Simulation summary

ZrSiS (zirconium silicon sulfide) [P4/nmm] (wavelength: 633, thickness: 10) was studied in r2SCAN+rVV10, for the best-conducting or the mean polarisation (remark: above a zero of ε1 at 1.09 eV that is too damped to count), where its lowest plasmon energy (best-conducting or mean polarization) equals 19.73 eV.
Within r2SCAN, for the best-conducting or the mean polarisation, Zr3Ti2Si3 [P63/mcm] (wavelength: 633, thickness: 10) (remark: above a zero of ε1 at 0.53 eV that is too damped to count) is found to have a lowest plasmon energy (best-conducting or mean polarization) of 17.56 eV.
Within r2SCAN, for the best-conducting or the mean polarisation, NiZnAl4 [I41/amd] (wavelength: 633, thickness: 10) (remark: above a zero of ε1 at 1.83 eV that is too damped to count) is found to have a lowest plasmon energy (best-conducting or mean polarization) of 16.06 eV.